First-principles data

We ran r²SCAN on BeZnSeTe [R3m] (+4.5% uniaxial strain along [1-100], other dimensions held) and found that its ΔE vs. the undeformed cell is 15.26 meV per atom and its σ (uniaxial, tension positive) is 4.647 GPa.
We ran r²SCAN on In₄AlN₂Sb₃ [No. 160] (at the lattice parameters of In₄AlN₂As₃) and found that its frequency of the lowest Γ-point optical mode (negative values denote imaginary frequencies) is -26.37 1/cm.